First-principles data

r2SCAN run on SnAs₂ (No. 205) finished: V/N = 24.2 Å³/atom
r²SCAN+U run on MnCdOF₂ (No. 2) finished: V/N = 13.6 Å³/atom
r2SCAN run on TbAg3Cd3 (Fmm2) finished: E_f = -0.20 eV/atom
r²SCAN+rVV10 run on AlRbSb₂ (No. 8) finished: magnetic moment per atom = 0.00 μB per atom
HSE06 run on Cs2PdI6 (I4/mmm) finished: calculated direct band gap = 1.30 eV
PBE run on Bi₃Rh (No. 62) finished: density = 10.78 g/cm^3, energy relative to the most stable decomposition products = 13 meV/atom, E_coh per atom = 3.47 eV/atom, electronic DOS g(E_F) = 0.549 per eV per atom [experiment: density 11.34 g/cm³ (powder, 293 K, annealed at 250 C, immersion in CCl4)]
r²SCAN+rVV10 run on K3LiTi4O10 (Cmcm) finished: density = 3.34 g/cm^3, E_coh per atom = 5.90 eV/atom
r2SCAN run on GaNa₂Sb (No. 225) finished: bulk modulus B_0 = 29 GPa
r2SCAN run on Mn₄LiO₅ (No. 12) finished: E_f = -2.00 eV/atom
r2SCAN run on Fe8As (R-3) finished: V/N = 12.0 Å³/atom
r²SCAN+D4 run on Au₃TeI (No. 160) finished: density = 8.79 g/cm^3, energy relative to the most stable decomposition products = 189 meV/atom
r2SCAN run on RbCrS2 (R-3m) finished: density = 3.87 g/cm^3, energy relative to the most stable decomposition products = -22 meV/atom, E_coh per atom = 3.75 eV/atom
PBE run on Hf₂CaO₅ (No. 63) finished: E_f = -3.37 eV/atom
HSE06 run on RbGeClF2 (P21/m) finished: calculated direct band gap = 4.48 eV
PBE run on La(CN2)Cl (P21/m) finished: calculated direct band gap = 3.38 eV
r2SCAN run on La2C3 (I-43d) finished: magnetic moment per atom = 0.00 μB per atom
r2SCAN run on CoSr₂TlO₅ (No. 123) (remark: the magnetic order is undecided) finished: max. atomic moment = 2.44 μB, saturation magnetization = 0.28 T, abs(P(E_F)) = 73 %, min(E_non-FM) − E_FM = 1 meV per magnetic atom
PBEsol+DMFT on the frontier bands at 600 K, paramagnetic run on VI3 (P63/mcm), kelvin: 600 finished: paramagnetic band gap from DMFT on the frontier bands = 0.00 eV, long-lived μ_loc (DMFT, frontier bands) = 1.9 μB, instantaneous local magnetic moment along one axis from DMFT on the frontier bands = 1.97 μB [experiment: VI3 (phase not stated): band gap 0.6 eV (bulk)]
r²SCAN+rVV10 run on CsBeVO4 (P63) finished: E_f = -2.71 eV/atom
r²SCAN+U run on Ni₂Mg₅O₈ (No. 2) finished: E_f = -2.34 eV/atom
r²SCAN+rVV10 run on AlCuSiTe₄ (No. 82) finished: E_f = -0.24 eV/atom
PBE run on Ti2Ta (P-3m1) finished: modulus of elasticity in shear = 34 GPa, Young modulus = 93 GPa
r2SCAN run on LaPt5As (R-3m) finished: density = 15.63 g/cm^3, energy relative to the most stable decomposition products = 118 meV/atom, E_coh per atom = 5.74 eV/atom, electronic DOS g(E_F) = 0.34 per eV per atom
HSE06 run on AlKH₄ (No. 88) finished: calculated bandgap = 5.84 eV
PBE run on KYbH3 (Pnma) finished: magnetic moment per atom = 0.00 μB per atom
r²SCAN+U run on CoRb₂O₃ (No. 63) finished: calculated bandgap = 0.99 eV
PBE run on VO₂ (No. 62) finished: magnetic moment per atom = 0.33 μB per atom
r2SCAN run on PaUTi (P-6m2) finished: E_f = -0.03 eV/atom
r²SCAN+rVV10 run on Li2Mg3C9Cl8 (P-3m1) finished: E_f = -1.27 eV/atom
r2SCAN run on MgCsAs (No. 129) finished: density = 4.13 g/cm^3, energy relative to the most stable decomposition products = -137 meV/atom, E_coh per atom = 2.59 eV/atom
r²SCAN+U run on UO₃H (No. 87) finished: density = 6.45 g/cm^3
r2SCAN run on LiAcS₂O₈ (No. 164) finished: E_f = -2.27 eV/atom